First-principles data

the fourth transition state in the aqueous cleavage of the Zr-O bond of Zr(OH)3-OZr(OH)3 (a cluster model of ZrO2) by HO2⁻ (keeping its O-O bond), 3 further explicit waters, etchant at 1 mol/L, a path on which the metal first binds the new group; at this point: Zr-O breaks by ωB97M-V/SMD//B3LYP-D4 → Wiberg bond index of the Zr–O bond to the leaving group 0.05, intrinsic atomic orbital partial charge on the central zirconium atom 1.70 e, IAO charge on the leaving O -0.86 e
TS4 of Zr-O bond breaking in Zr(OH)F2-OZr(OH)3 (ZrO2 cluster model) by H3PO4 in water, 3 further explicit waters, etchant at 1 mol/L, a path on which the metal first binds the new group; at this point: Zr-O breaks by ωB97M-V/SMD//B3LYP-D4 → Wiberg bond index of the Zr–O bond to the leaving group 0.10, intrinsic atomic orbital partial charge on the central zirconium atom 1.83 e, IAO charge on the leaving O -0.81 e